First-principles data

Compound	Symmetry	Case	Theory	Remark	Surface energy γ [J/m2]
CaPt2AlSi	P4/nmm	(100) surface, 12.4 Å film	HSE06	doubtful: it includes the strain energy of another functional's geometry	1.1
wolframite-type gallium tantalate(001) slab	#13	5.0 Å thick film	r²SCAN	-	1.4
Ba3CuIn	C2/m	(110) surface, 8.4 Å film	r²SCAN	-	0.3
yttrium gold copper silicide (YAuCuSi2)	#119	(100) surface plane, 10.1 Å thick film	r²SCAN	-	1.5
Ti-Ru-Pt-Al compound TiRu2Pt2Al3	#99	(110) surface plane, 4.4 Å thick film	r²SCAN	-	1.9
Ta4In	I4/m	(001) surface, 3.5 Å film	r2SCAN+SOC	-	2.3
Sc-Ir-Ni compound Sc4IrNi2	#166	(0001) surface plane, 14.4 Å thick film	SevenNet-l3i5 (machine-learned potential)	-	0.6
Mg2CdHgSe4	P3m1	(11-20) surface, 10.7 Å film	N12	doubtful: it includes the strain energy of another functional's geometry	0.2
Co-Pt-Ni compound CoPt2Ni	#139	(100) surface plane, 7.5 Å thick film	PET-OMat-S (machine-learned potential)	-	2.1
ordered MgSe0.25Te0.75(11-20) slab	#160	4.5 Å thick film	PET-MAD-S 1.6 (machine-learned potential)	-	0.3
Co-Ni-Cu compound CoNi4Cu	#123	(101) surface plane, 7.2 Å thick film	HSE06	doubtful: it includes the strain energy of another functional's geometry	1.4
Ca-Sc-Ni compound CaSc4Ni5	#123	(110) surface plane, 9.0 Å thick film	r²SCAN	-	1.3